DFT results

CH₃O on C₆H₆/Mo(110) at a precoverage of 1.7 C₆H₆/nm², in-plane cell area 1.75 nm²
functional: RPBE//rev-vdW-DF2
remark: the same calculation in rev-vdW-DF2 missed its lab check on clean surfaces; the clean surface's cell may differ in width
coverage-induced change in adsorption energy from the clean surface (positive if weaker): 0.29 eV

SiI2 adsorbed on Si-terminated Mo3Si(110) precovered with 14.8 N per nm², 1.35 nm² cell
functional: RPBE//rev-vdW-DF2
remark: the same calculation in rev-vdW-DF2 missed its lab check on clean surfaces; the surface itself rearranges; the layer rearranges into a lower form than its reference; an adsorbed state may be short-lived; the layer has a lower arrangement that the search missed; may include a further rebuilding of the surface
coverage-induced change in adsorption energy from the clean surface (positive if weaker): 2.38 eV

NH₃ on Ru(0001) with 1.9 Me-amd nm⁻² preadsorbed, 1.59 nm² cell, Me-amd: N,N'-dimethylacetamidinate
functional: rev-vdW-DF2
remark: this method missed its lab check on clean surfaces; the clean surface's cell may differ in width
coverage-induced change in adsorption energy from the clean surface (positive if weaker): 0.25 eV

SiH3N(CH3)2 adsorbed on Si-terminated TaSi2(10-12) precovered with 11.8 Si per nm², 1.53 nm² cell
functional: rev-vdW-DF2
remark: this method missed its lab check on clean surfaces; an adsorbed state may be short-lived; it binds differently on the clean surface
coverage-induced change in adsorption energy from the clean surface (positive if weaker): 0.58 eV